rev-vdW-DF2 predicts that BuSH adsorbed on bare Cu(111) (molecular adsorbate, areal density 1.14 nm⁻²) has a shortest bond from adsorbate S to surface Cu of 2.37 angstrom. ωB97M-V/SMD//B3LYP-D4 predicts that the hydrolysis of the Ge–H bond in the germanium cluster model GeH(GeH$_3$)$_2$–H in aqueous solution (no further explicit waters, etchant at 1 mol/L, direct path with no adduct) (remark: this method missed its lab check) has an electronic energy of the reactant complex relative to the isolated reactants of -11.3 kJ mol⁻¹, an electronic energy of the transition state relative to the separated reactants (Ge-O forms, Ge-H breaks and H transfer) of 192.9 kJ/mol and an electronic energy of the exit-channel complex relative to the separated-reactant asymptote of 12.6 kJ mol⁻¹. rev-vdW-DF2 predicts that the H-transfer step from adsorbed CHNCH to the Ir(111) surface, CHNCH* → CHNC* + H* has a r(C···H) of the scissile bond in the transition structure of 1.48 angstrom, a magnitude of the TS imaginary frequency with the slab atoms held fixed of 715 cm-1, a Bader charge on the adsorbate in the transition state (net) of -0.39 e and a ΔZPE‡ (forward) of -0.16 eV. PBEsol with a finer k-mesh on r2SCAN+rVV10 geometries predicts that a shorted capacitor of wurtzite AlN (0001) between C-ended TiC(111) electrodes (8 cation planes thick, rock-salt TiC strained to fit the film, abrupt single-domain model) (remark: the same calculation in HSE06 missed its lab check) has an electron SBH at the interface on the tail side of the polarization vector of 1.04 eV, an electron barrier height for polarization directed toward the interface of 3.44 eV, a Φ$_p$ (P pointing away from the interface) of 3.25 eV and a Φ$_p$ (P pointing toward the interface) of 0.85 eV. rev-vdW-DF2 gives SiH3SiH2 adsorbed on Si-terminated CoSi2(111) precovered with 16.1 Si per nm² (1.12 nm² cell) a net atoms-in-molecules (AIM) charge of the adsorbate of 0.14 e, an adsorption-induced work function change of -0.27 eV and a highest harmonic wavenumber of the adsorbate of 2163 cm-1. r2SCAN+rVV10 predicts that the reaction I(g) → I(surface) on initially bare Al(110), after adsorbing 6.7 I per nm² (0.90 nm² cell) (remark: this method missed its lab check) has a mean ΔE$_{rxn}$ from zero up to this coverage of -2.68 eV. transition-state theory on RPBE//r2SCAN+rVV10 predicts that the reaction NH3(g) → NH2* + H* (dissociative adsorption; NH2 goes to the Ga atom and H to the N atom) at two bonded surface atoms (bare Ga and bare N) on clean GaN(11-20) (1.14 nm² cell) (remark: r2SCAN+rVV10 missed its lab check on barriers) has a log rate (base 10, s⁻¹ per free site) with the gas at 1 Torr as the initial state, at 700 °C of 1.3, a log rate (base 10, s⁻¹ per free site) with the gas at 1 Torr as the initial state, at 900 °C of 1.5, a log rate (base 10, s⁻¹ per free site) with the gas at 1 Torr as the initial state, at 1100 °C of 1.7, a log10 k$_{ads}$→TS (k in s⁻¹) at 700 °C of 7.2, a log10 k$_{ads}$→TS (k in s⁻¹) at 900 °C of 8.3 and a log10 k$_{ads}$→TS (k in s⁻¹) at 1100 °C of 9.0. DFT-HSE06 predicts that a Sr-on-Si substitution ($\mathrm{Sr_{Si}}$) in 4H-SiC (Wyckoff 2a site, 4-fold coordinated by C, mean neighbour distance 1.88 Å) has an emission FWHM at 300 K for hole capture in charge state -2 of 0.43 eV. r2SCAN+rVV10 gives bis(tert-butylimido)bis(dimethylamido)molybdenum adsorbed on clean (100)-oriented TiN surface (1.78 nm² periodic slab model) a d$_{min}$(N_molecule–Ti_surface) of 1.93 angstrom, a d$_{min}$(Mo_molecule–N_surface) of 2.06 angstrom, a maximum relative elongation of the molecule's Mo–N bonds on adsorption of 16 % and a net charge of the adsorbed molecule by Bader charge analysis of -1.49 e. RPBE on r2SCAN+rVV10 geometries gives a short-circuited Pt(111)/wurtzite Al$_{0.67}$Sc$_{0.33}$N(0001)/Pt(111) capacitor (8 cation planes thick, ordered alloy with zigzag chains of the rarer cation, at +1% biaxial strain, fcc Pt strained to fit the film, abrupt single-domain model) (remark: not checked against measurements) an out-of-plane internal field E$_{int}$ in the film (positive if parallel to the polarization) of 1.1 MV/cm. HISS predicts that a H–O defect pair ($\mathrm{H_{i}}$–$\mathrm{O_{i}}$) in beta-Si$_3$N$_4$ (μ$_{tot}$(q = 0) = 1 μB, μ$_{tot}$(q = -1) = 0 μB, q = -1 in a metastable atomic configuration) (remark: one charge is never the lowest (negative U)) has a ΔQ in the one-dimensional configuration coordinate diagram (0/-1) of 3.19 amu^½ Å and a maximum ionic displacement between the 0 and -1 charge states of 0.44 angstrom. rev-vdW-DF2//r2SCAN+rVV10 gives HfI4 adsorbed on a full inhibitor layer of trimethoxy(propyl)silane (bound by Si(nPr)(OMe)3 → SiC5H13O2* + CH2O* + ½ H2; 2.0 per nm²), less one molecule per cell, on clean (110) surface of tungsten (1.48 nm² periodic slab model) (remark: not checked against measurements; its electronic state is in doubt; the reference layer relaxed to a lower form) an energy change on adsorption of the intact molecule (negative if bound) of -4.09 eV.